First-principles data

Compound & Symmetry & Theory & Heat of formation [eV per atom] \\
\hline
SnCu$_{3}$O$_{5}$ & C2/c & r2SCAN+U & -1.07 \\
Sn$_{5}$Ge$_{4}$ & C2/m & r2SCAN & 0.03 \\
FeSbO3 & Cmc21 & r2SCAN+U & -1.52 \\
Ti$_{5}$Si$_{2}$O & Pbam & r2SCAN & -1.16 \\